At the r2SCAN meta-GGA level, Ta4Si2C3 in P-3m1, no. 164 shows a shear modulus of 133 GPa and a Young's modulus of 339 GPa. According to r²SCAN+rVV10, CsTeO3F in P21/c, no. 14 has a shear modulus of 9 GPa and a Young's modulus of 25 GPa. At the DFT (PBEsol) level, Sn2AuZr6 in P-62m, no. 189 shows a shear modulus of 53 GPa and a Young's modulus of 139 GPa. At the r²SCAN+rVV10 level, Sc2BiO3Cl3 in P31m, no. 157 shows a shear modulus of 32 GPa and a Young's modulus of 86 GPa. According to r2SCAN meta-GGA, AuPt3Ti3ScGe4 in Pmm2, no. 25 has a shear modulus of 61 GPa and a Young's modulus of 160 GPa. At the r²SCAN+rVV10 level, TlSbO3 in R3m, no. 160 shows a shear modulus of 58 GPa and a Young's modulus of 153 GPa. At the r²SCAN+rVV10 level, Ir2MgS4 in Fd-3m, no. 227 shows a shear modulus of 44 GPa and a Young's modulus of 117 GPa. According to r2SCAN meta-GGA, Cs2CuMnSe2S2 in Fdd2 has a shear modulus of 8 GPa and a Young's modulus of 20 GPa. At the r2SCAN meta-GGA level, Ni2Ge in P4/nmm shows a shear modulus of 22 GPa and a Young's modulus of 62 GPa. According to r2SCAN meta-GGA, Sn2Pd in Cmce, no. 64 has a shear modulus of 33 GPa and a Young's modulus of 89 GPa. At the r²SCAN+rVV10 level, Mg2GeSe4 in I-4 shows a shear modulus of 18 GPa and a Young's modulus of 46 GPa. According to r2SCAN meta-GGA, Sn2InPt6Ni3Sb6 in Cmcm, no. 63 has a shear modulus of 45 GPa and a Young's modulus of 122 GPa. According to r2SCAN meta-GGA, magnesium bismuthate in I4/m, no. 87 has a shear modulus of 25 GPa and a Young's modulus of 68 GPa. At the r2SCAN meta-GGA level, GaTc3Tb2 in R-3m, no. 166 shows a shear modulus of 50 GPa and a Young's modulus of 135 GPa. At the r2SCAN meta-GGA level, Hg2Ti3C2 in R-3m, no. 166 shows a shear modulus of 62 GPa and a Young's modulus of 161 GPa. At the r2SCAN meta-GGA level, Ta4Hf2LuN8 in P2/m, no. 10 shows a shear modulus of 180 GPa and a Young's modulus of 441 GPa. At the r2SCAN meta-GGA level, MnP-type iron(III) phosphide in Pnma, no. 62 shows a shear modulus of 146 GPa and a Young's modulus of 340 GPa. According to r2SCAN meta-GGA, TiHf2O6 in P21/c, no. 14 has a shear modulus of 67 GPa and a Young's modulus of 176 GPa. According to r2SCAN meta-GGA, Ti8C3N4 in P1, no. 1 has a shear modulus of 172 GPa and a Young's modulus of 418 GPa. At the r²SCAN+U level, Fe4LaCaBa2O10 in Pmmm, no. 47 shows a shear modulus of 73 GPa and a Young's modulus of 186 GPa. At the r²SCAN+D4 level, BiYLi2Te in R-3m, no. 166 shows a shear modulus of 13 GPa and a Young's modulus of 32 GPa. At the r2SCAN meta-GGA level, Pd15MnS16 in I-4, no. 82 shows a shear modulus of 33 GPa and a Young's modulus of 90 GPa. According to DFT (PBEsol), KBa12Sr3Ir8Ta8O48 in F-43m has a shear modulus of 90 GPa and a Young's modulus of 234 GPa. According to r2SCAN meta-GGA, Pd13Ir3Sb16 in P2/m, no. 10 has a shear modulus of 35 GPa and a Young's modulus of 95 GPa.